Simulation summary

amorphous InGaZnO4 cooled from the melt at 270 K/ps, O atom (neighbours Ga at 1.88 Å (which has 4 O), Zn at 1.98 Å (4 O), In at 2.11 Å (5 O)), quenched structure 7, no defects, broadening of 1 eV, energy axis shifted so the ZnO peak matches experiment by r2SCAN with a full core hole (remark: not checked against measurements; a learned potential made the glass) → O K-edge absorption intensity at the top of peak 1 of 4 (as a cross section) 0.87 Mb, absolute height of the 2nd of 4 peaks in the oxygen K-edge absorption spectrum 0.86 Mb, O K-edge absorption cross section at the 3rd of 4 peaks 0.81 Mb, oxygen K-edge X-ray absorption cross section at peak 4 of 4 0.38 Mb